Simulation summary

Formula; Symmetry; System; Functional; Remark; Result
AlIn2GaO4F4; Cm; -; PBEsol; doubtful; directionally averaged hole effective mass (harmonic mean) 5.427 m₀
Pd2P; Fm-3m; -; PBEsol; -; "lowest zone-center optical phonon frequency (negative if imaginary) 166.0 cm^-1; electron-phonon mass enhancement parameter λ 0.789; mean free path l_e of conduction electrons at 300 K 4.554 nm"
InGa3AsBi3; Amm2; -; PBEsol; -; lowest zone-center optical phonon frequency (negative if imaginary) 26.01 cm^-1
SbNS2F6; C2/m; at a pressure of 3 GPa; r²SCAN+rVV10; -; theoretical band gap E_g 2.5 eV
cesium iodide CsI2; C2/m; -2% (100) biaxial strain; LDA; -; "strain energy per atom 3.151 meV per atom; avg. in-plane stress (+ = tension) -0.535 GPa"
Mg5S4Te; I-4; -; AM05; -; volume per atom 25 Å³ per atom
LaSCl; Pnma; -; r2SCAN; -; "lowest zone-center optical phonon frequency (negative if imaginary) 44.63 cm^-1; Tr(κ_L)/3 at 300 K 1.633 W/m·K; directionally averaged lattice thermal conductivity at 300 K without isotope scattering 1.638 W/m·K"
magnesium cadmium zinc oxide MgCd2ZnO4; Cm; -; PBEsol+D3(BJ); -; volume per atom 14 Å³ per atom